{"formula": "Sn₄Ni₃", "sg": "No. 2", "xc": "optB88-vdW", "calculated energy band gap [eV]": 0.0, "experiment": "Sn4Ni3 (C2/m): band gap 0 eV (metallic, no gap)"}